Calculated properties

BHBr2 adsorbed on the W(110) surface
functional: detailed balance with unit sticking on optB88-vdW//rev-vdW-DF2
remark: the same calculation in rev-vdW-DF2 missed its lab check on binding energies; some starts fell apart, so it may be short-lived
desorption rate constant at 200 °C, log10(k/s⁻¹): -11.0
desorption rate constant at 300 °C, log10(k/s⁻¹): -6.1
desorption rate constant at 400 °C, log10(k/s⁻¹): -2.7

CH3C(O)CHCCH2 adsorbed on the Mo(321) surface
functional: detailed balance with unit sticking on r2SCAN+rVV10//rev-vdW-DF2
remark: the same calculation in rev-vdW-DF2 missed its lab check on binding energies
desorption rate constant at 200 °C, log10(k/s⁻¹): -34.3
desorption rate constant at 300 °C, log10(k/s⁻¹): -24.8
desorption rate constant at 400 °C, log10(k/s⁻¹): -18.1